Calculated properties

| Formula | System | Method | Remark | Result |
|---|---|---|---|---|
| gaseous HfF2Cl2 | name: dichlorodifluorohafnium | binary-encounter-Bethe (BEB) theory on G0W0 levels//ωB97X-D3(BJ) | not checked against measurements | Maxwellian EII rate coefficient at kT_e = 2 eV 1.2e-16 m³/s; Maxwellian EII rate coefficient at kT_e = 3 eV 1.4e-15 m³/s; Maxwellian EII rate coefficient at kT_e = 5 eV 1.2e-14 m³/s; Maxwellian EII rate coefficient at kT_e = 10 eV 7.4e-14 m³/s |
| protolytic elimination of CH4 from AlH(CH3)2 + H2O2 to form AlH(CH3)(OOH) in the gas phase | - | PW6B95-D3(BJ)//ωB97X-D3(BJ) | the same calculation in ωB97M-V missed its lab check on activation energies | 298 K activation enthalpy for the singlet channel measured from the separated-reactant asymptote -8.1 kJ/mol |
| bare (0001)-oriented β-Si3N4 surface | C atom (bonded to 3 H and C) of intact adsorbed Pt(MeCp)Me3, adsorbed at a surface density of 0.67 × 10¹⁴ per cm² | HSE06 ΔSCF on r²SCAN+rVV10 geometries | not checked against measurements; the surface is metastable, as it has a lower form; partly dissociated, with a bond stretched by over 18%; at best metastable, as a reacted form is lower | core-level C 1s binding-energy shift (relative to C bonded to 3 H and C in gaseous Pt(MeCp)Me3) 0.36 eV |
| zinc-blende ZnS(110) with 1 ML of H2S (one per surface Zn), one third dissociated to SH + H | reaction S-H* + SiH3(NiPr2) → S-SiH3* + HNiPr2 (first ligand exchange), 1.22 nm² surface cell | HSE06-D3(BJ)//r²SCAN+rVV10 | not checked against measurements; the reference surface relaxed to a lower form | E_ads of the unreacted molecule (negative = bound) -0.54 eV; reaction energy from separated reactants to separated products 0.38 eV; reaction energy from separated reactants to separated products, best site found -0.50 eV; energy of the adsorbed products relative to the separated reactants, before desorption -0.85 eV; energy needed to release the adsorbed product into the gas phase 1.22 eV |
| gaseous Ni(dmamp) | name: (1-dimethylamino-2-methyl-2-propoxo)nickel | G0W0@ωB97X-D3(BJ)//ωB97X-D3(BJ) | not checked against measurements | ionization energy of occupied level 19, counted from the highest, degenerate levels grouped 12.1 eV; ionization energy of occupied level 20, counted from the highest, degenerate levels grouped 12.6 eV; ionization energy of occupied level 21, counted from the highest, degenerate levels grouped 12.7 eV; ionization energy of occupied level 22, counted from the highest, degenerate levels grouped 13.4 eV; ionization energy of occupied level 23, counted from the highest, degenerate levels grouped 13.7 eV; ionization energy of occupied level 24, counted from the highest, degenerate levels grouped 14.0 eV |
| reaction Mo(PhEt)2(g) + 8 HCOOH(g) → Mo(s) + PhEt(g) + 16 CO(g) + 13 H2(g) | PhEt: ethylbenzene | ωB97M(2) with measured sublimation enthalpies | the same calculation in ωB97M-V missed its lab check | enthalpy of reaction at 298 K 11.92 eV |
| Ti diffusion in the fcc Cu matrix, away from grain boundaries | - | RPBE | the same calculation in r2SCAN missed its lab check | E_m of the substitutional Ti–Cu vacancy pair 0.63 eV |
| single tungsten adatom at the B-type step edge, with its triangular microfacet, on magnesium (0001) | - | r²SCAN+rVV10 | this method missed its lab check on barriers; the search for paths was incomplete; the adatom is metastable, as it's lower once it enters or rearranges the surface; a saddle lies slightly off the traced path; functionals disagree on its spin | activation energy for adatom hopping on the upper terrace 0.072 eV; E_d for hopping along the lower side of the step edge 0.153 eV; step-descent barrier by hopping, from the upper step edge 0.544 eV; E_ES (hopping), descent saddle relative to terrace saddle 0.472 eV; step-edge exchange barrier for downward transport, referenced to the adatom at the upper edge 0.007 eV; E_ES (exchange), descent saddle relative to terrace saddle -0.065 eV |
| non-crystalline InGaZnO4 carrying 6.9 OH per nm² of surface | surface O atom (bonded to H and In, and to In of the adsorbate; 0.4 Å above the adsorbate-free surface's top heavy atom) beside intact adsorbed (3-dimethylaminopropyl)dimethylindium, adsorbed at a surface density of 0.86 × 10¹⁴ per cm² | r²SCAN+rVV10 | one small patch, and a learned potential made the glass; the surface is metastable, as it has a lower form; partly dissociated, with a bond stretched by over 18%; a bond of the surface opens | d_O-H 0.97 Å; d_O-In 2.09 Å; O–In(ads) bond length 2.26 Å |
| reaction WF5(NH2)(g) + e⁻ → WF5⁺(g) + NH2(g) + 2e⁻ | - | CCSD(T)//ωB97X-D3(BJ) | not checked against measurements | thermodynamic energy threshold E_thr at 0 K 12.49 eV |
| otherwise hydrogen-covered silicon (110) face | band of the Ge-Si stretch of SiH2 bonded to Cl and Ge (one mode per cell) at the reacting site after the step SiH2Cl2(g) → SiH2Cl* + Cl* (at two bonded surface atoms (bare Si and bare Ge)), cell area 1.3 nm² | rev-vdW-DF2 | the product may have lower forms; less sure, as it couples to atoms that were held | harmonic frequency 314 cm⁻¹ |
| amorphous In-Zn-O with In:Zn = 5:1 | H that isn't a hydroxyl's at interstitial H (charge 0; with a neutral H atom or a hole on O) | r2SCAN | a learned potential made the glass; such forms are almost never the stable ones; most sites ionize in HSE06 | average isotropic ¹H hyperfine coupling constant over 4 sites 831 MHz; A_iso(¹H) (min. of 4 sites) 635 MHz; ¹H isotropic hyperfine parameter (upper end of the range over 4 sites) 1118 MHz; 1σ dispersion in the isotropic part of the ¹H hyperfine tensor over 4 sites 209 MHz |